Simulation summary

r²SCAN predicts that potassium solute at the Σ7 CSL symmetric tilt boundary (321)[$\bar{1}$11] in fcc gold (one segregated atom for every 0.95 nm² of boundary) (remark: not checked against measurements) has a free-surface segregation energy from a substitutional site in bulk Au (negative if bound) (solute left where the cleavage finds it) of -2.43 eV.